Computed values

Formula, Symmetry, Case, Theory, Remark, Result
Ir (iridium), -, substitutional Zn, DFT-r2SCAN, the same calculation in PBEsol missed its lab check, "principal value of the isotropic elastic dipole tensor, P (positive = expansive) -1.4 eV"
rock-salt TaC, Fm-3m, Si on Ta's site, DFT-PBEsol, not checked against measurements, "principal value of the isotropic elastic dipole tensor, P (positive = expansive) -7.1 eV"
Au (gold), -, "single vacancy, in the lowest-energy configuration along its migration path", DFT-PBEsol, this method missed its lab check, "principal value of the isotropic elastic dipole tensor, P (positive = expansive) -7.2 eV"
β-trisilicon tetranitride, -, "N-site O, charge-state-specific ground-state geometry", DD-r²SCAN, not checked against measurements, "triply degenerate eigenvalue of the elastic dipole tensor (q = +1, E_F = E_v, > 0 for dilatation of the crystal) -2.1 eV"
Ge (germanium), -, "interstitial Cr atom, in the lowest-energy configuration along its migration path", DFT-PBEsol, the same calculation in r2SCAN missed its lab check, "triply degenerate eigenvalue of the elastic dipole tensor (q = +1, E_F = E_v, > 0 for dilatation of the crystal) 4.8 eV"
GaP (gallium monophosphide), -, "P-site Ge, charge-state-specific ground-state geometry", DFT-HSE06, not checked against measurements, "triply degenerate eigenvalue of the elastic dipole tensor (q = -1, E_F = E_v, > 0 for dilatation of the crystal) 3.3 eV"
Si (elemental silicon), -, "interstitial Ir atom, charge-state-specific ground-state geometry", DD-r²SCAN, -, "triply degenerate eigenvalue of the elastic dipole tensor (q = -1, E_F = E_v, > 0 for dilatation of the crystal) 5.1 eV"
CsCl-type ruthenium monoaluminide, -, Al-site Be, RPBE, not checked against measurements, "principal value of the isotropic elastic dipole tensor, P (positive = expansive) -5.8 eV"
CsCl-type nickel monoaluminide, -, Al-site Mo, DFT-r2SCAN, not checked against measurements, "principal value of the isotropic elastic dipole tensor, P (positive = expansive) 5.2 eV"
C, Fd-3m, "Zn on C's site, in its lowest form at each charge", DD-r²SCAN, -, "triply degenerate eigenvalue of the elastic dipole tensor (q = -2, E_F = E_v, > 0 for dilatation of the crystal) 31.0 eV"
AlAs (aluminium arsenide), -, "As-site C, charge-state-specific ground-state geometry", DFT-r2SCAN, not checked against measurements, "triply degenerate eigenvalue of the elastic dipole tensor (q = -1, E_F = E_v, > 0 for dilatation of the crystal) -13.6 eV"
CaF2, Fm-3m, "La on Ca's site, in its lowest form at each charge", DFT-r2SCAN, not checked against measurements, "triply degenerate eigenvalue of the elastic dipole tensor (q = +1, E_F = E_v, > 0 for dilatation of the crystal) 5.9 eV"
cubic zirconium(III) nitride, -, Zr-site Ag, DFT-PBEsol, not checked against measurements, "principal value of the isotropic elastic dipole tensor, P (positive = expansive) 3.9 eV"
Rh (metallic rhodium), -, substitutional Si, DFT-PBEsol, this method missed its lab check, "principal value of the isotropic elastic dipole tensor, P (positive = expansive) -2.7 eV"
zinc-blende Si0.5Ge0.5, -, "interstitial Na atom, atomically ordered alloy, minimum-energy site along the migration pathway", DFT-r2SCAN, not checked against measurements, "triply degenerate eigenvalue of the elastic dipole tensor (q = +1, E_F = E_v, > 0 for dilatation of the crystal) 8.7 eV"
W (wolfram), -, "single vacancy, in the lowest-energy configuration along its migration path", DFT-PBEsol, this method missed its lab check, "principal value of the isotropic elastic dipole tensor, P (positive = expansive) -11.1 eV"
L12 scandium trialuminide, -, Sc-site In, DFT-r2SCAN, not checked against measurements, "principal value of the isotropic elastic dipole tensor, P (positive = expansive) 5.1 eV"
Ni (nickel), -, substitutional Rh, DFT-PBEsol, the same calculation in RPBE missed its lab check, "principal value of the isotropic elastic dipole tensor, P (positive = expansive) 5.8 eV"
Al, Fm-3m, Ir on Al's site, RPBE, the same calculation in PBEsol missed its lab check, "principal value of the isotropic elastic dipole tensor, P (positive = expansive) -4.9 eV"
GaAs (gallium monoarsenide), -, "interstitial Li atom, in the lowest-energy configuration along its migration path", DFT-r2SCAN, a rival form or path lies close; this method missed its lab check, "triply degenerate eigenvalue of the elastic dipole tensor (q = +1, E_F = E_v, > 0 for dilatation of the crystal) 4.3 eV"
HfSiO4, I41/amd, "Ti on Hf's site, in its lowest form at each charge", DFT-HSE06, the supercell may bias an open shell's anisotropy; not checked against measurements, "triply degenerate eigenvalue of the elastic dipole tensor (q = -1, E_F = E_v, > 0 for dilatation of the crystal) -0.9 eV"
Mo (molybdenum), -, single vacancy, RPBE, the same calculation in PBEsol missed its lab check, "principal value of the isotropic elastic dipole tensor, P (positive = expansive) -9.2 eV"
InP (indium monophosphide), -, "In-site Si, charge-state-specific ground-state geometry", DFT-r2SCAN, -, "triply degenerate eigenvalue of the elastic dipole tensor (q = +1, E_F = E_v, > 0 for dilatation of the crystal) -6.6 eV"
Ag (metallic silver), -, substitutional In, DFT-PBEsol, this method missed its lab check, "principal value of the isotropic elastic dipole tensor, P (positive = expansive) 3.3 eV"